With r2SCAN, we obtain for a Zn substitutional on Al (Zn$_{Al}$) in GaAlInP$_3$ (P3m1) (sublattice concentration 1/4) a substitution energy E$_{sub}$ of 1.47 eV.

Calculations on Bi$_4$V$_4$O$_{15}$Cl (P1) with PBEsol yield a calculated largest spacing between adjacent energy levels near the Fermi level of 1.789 eV and a calculated energy gap between occupied and unoccupied states of 0.140 eV.

Calculations on a Fe substitutional on Cu (Fe$_{Cu}$) in AgCuAl$_6$ (P4/mmm) (sublattice concentration 1/4) with LDA yield a near-Fermi-level density of states (DOS, window half-width ≈ 0.4 eV) of 0.407 states/eV per atom.

Calculations on a Ce substitutional on In (Ce$_{In}$) in rhombohedral In$_2$O$_3$ (sublattice concentration 1/12) with PBEsol (remark: doubtful) yield a cell spin magnetic moment of 0.435 μ_B and a highest spin moment of any atom of 0.466 μ_B.

With HSE06, we obtain for a Sb$_4$SeTe$_5$(010) slab (C2/m) (d$_{slab}$ = 4.2 Å) a calculated VBM–CBM gap of 1.82 eV.

With PBE, we obtain for a Br substitutional on Cl (Br$_{Cl}$) in zinc-blende CuCl (F-43m) (sublattice concentration 1/16) (remark: doubtful: it includes the strain energy of another functional's geometry) a substitution energy E$_{sub}$ of 0.21 eV.

With SCAN, we obtain for the (010) surface of WMoGeSi3 (Amm2) (6.8 Å film) a near-Fermi-level density of states (DOS, window half-width ≈ 0.2 eV) of 0.634 states/eV per atom.

Calculations on a NaCl-type GdS(110) slab (d$_{slab}$ = 9.8 Å) with PBE+D4+U (remark: not the ground state) yield a highest spin moment of any atom of 7.040 μ_B.

With LDA, we obtain for a neutral vacancy on the Zn sublattice (V$_{Zn}$) in MgCd$_2$ZnO$_4$ (Amm2) (32-atom supercell) a cell spin magnetic moment of 1.998 μ_B and a highest spin moment of any atom of 0.393 μ_B.

With PBEsol, we obtain for Hf6Al2CN (C2/m) a ρ of 11.47 g/cm³, a mean nearest-neighbor separation of 2.364 Å, a cell parameter a of 11.32 Å, a length of lattice vector b of 3.307 Å, a lattice constant c of 8.899 Å and a cell angle beta (conventional cell) of 90.17 °.

With PBEsol, we obtain for a neutral vacancy on the O sublattice (V$_{O}$) (site 4 of 5) in CdZn$_4$O$_5$ (Cm) (30-atom supercell) a mean outward NN displacement Δr around the defect of -0.173 Å and a greatest distance moved by any host atom of 0.303 Å.

With HSE06, we obtain for a (11-20) film of Al2CTe (about 7 Å thick (on the ordered crystal's own axes)) an electron affinity of 3.64 eV.